NiCl adsorbed on Ni-terminated δ-Ni2Si(100) (axes b < a < c) by optB88-vdW//rev-vdW-DF2 (remark: the same calculation in rev-vdW-DF2 missed its lab check) -> formation energy E_f with respect to solid nickel and gaseous HCl and H2 -1.34 eV